DFT results

- Ba₂PtSi (#160): PBEsol volume per atom 36 Å³/atom
- Ag₅La₂LiY₄ (#139): r2SCAN density 6.471 g/cm³, average nearest-neighbour interatomic distance 3.124 Å, a 5.201 Å, unit-cell parameter c 22.38 Å, average distance from Ag to its 13 nearest neighbors 3.374 Å, average distance from Li to its 13 nearest neighbors 3.330 Å
- Ba2Sr3Ga5Sn (P-6m2), neutral Ba interstitial, 33-atom cell, from the pure elements: r2SCAN (remark: doubtful) ΔE_f 3.3 eV
- Cu₂Ti (#191): r2SCAN mean density of states in a window of roughly ±0.4 eV centred on E_F 0.658 states/eV per atom
- Co₅Ir (#8), (010) slab, d_slab = 7.6 Å: SevenNet-0 (machine-learned potential) specific surface energy 2.6 J/m^2
- Ag₃Ba₂MgSn₄ (#21), Sn-site As (AsSn) (site 1 of 3), 1 out of 12: PBEsol mean density of states in a window of roughly ±0.4 eV centred on E_F 0.415 states/eV per atom
- NbTaVW, thin (110)-oriented layer, thickness of about 11 Å, with substitution of the outermost Nb by Hf: HSE12s calculated VBM–CBM gap 0.0 eV
- AlB₃CaO₇ (#67), neutral vacant B site (VB) (site 1 of 2), vs. pure elements, 48 atoms/cell: r²SCAN+D3(BJ) ΔE_f 11.5 eV
- Ca₃Ga₃Ge₂Pd (#157), neutral Pd-on-Ge antisite defect (PdGe), 54-atom host supercell: r2SCAN mean density of states in a window of roughly ±0.4 eV centred on E_F 0.317 states/eV per atom
- AuGaSc (#194), (112̄0) slab, d_slab = 8.8 Å: WC (remark: doubtful: it includes the strain energy of another functional's geometry) specific surface energy 1.6 J/m^2
- molybdenum ditelluride (MoTe₂) (#187), 2D form, 4 ML: LAK electron effective mass m* 0.54 m_0
- Fe2Ir (C2/m), (110) surface, 5.3 Å film: SevenNet-0 (machine-learned potential) specific surface energy 2.9 J/m^2
- Au₆Mn₂Pd₃ (#12), (100) slab, d_slab = 8.6 Å: optPBE-vdW (remark: doubtful: it includes the strain energy of another functional's geometry) specific surface energy 1.3 J/m^2
- B₂CoMg₂Rh₅ (#127): r²SCAN+rVV10 mean density of states in a window of roughly ±0.4 eV centred on E_F 0.404 states/eV per atom, spin polarization P close to the Fermi level -22.14 %, maximum atom-resolved spin moment 2.319 μ_B
- CuGaPt₂Sr (#119): PBEsol+SOC heat of formation -0.5 eV/atom
- Ag₂Cu₄Ni (#160), (112̄0) slab, d_slab = 4.0 Å: HSE06 (remark: doubtful: it includes the strain energy of another functional's geometry) specific surface energy 1.0 J/m^2